Simulation summary

r²SCAN predicts that MoMnGa (space group I4mm) has a mean spins with what they induce (Mn) of 1.97 μB.